When a Ga vacancy near the interface of Al2O3 on GaN(0001) (4.2 Å into the GaN from interface 2, the N face, (000-1), of GaN against Al2O3, at a site bonded to 4 N) is calculated with TASK (remark: one site in one model; shallow levels aren't counted; the defect moves or rebonds away from this site; includes a wider rearrangement of the stack), the stable charge with the Fermi level at the VBM of GaN is 3 e and the stable charge with the Fermi level at the CBM of GaN is -3 e.
When a Ga dangling bond (backed by three N) with added H near the interface of SiO2 on the polar faces of GaN (0.7 Å into the GaN from interface 1, the Ga face, (0001), of GaN against SiO2) is calculated with TASK (remark: one site in one model; shallow levels aren't counted; a lower structure may be missing; the passivant doesn't stay bonded at the defect; the defect moves or rebonds away from this site; its depth differs with its charge), the stable charge with the Fermi level at the VBM of GaN is 2 e and the stable charge with the Fermi level at the CBM of GaN is 0.00 e.
When a near-interface Si dangling bond with three N back-bonds at Si3N4 on both polar faces of GaN (5.1 Å into the amorphous Si3N4 from interface 2, the N face, (000-1), of GaN against Si3N4) is calculated with TASK (remark: one site in one model; shallow levels aren't counted), the stable charge with the Fermi level at the VBM of GaN is 1 e and the stable charge with the Fermi level at the CBM of GaN is -1 e.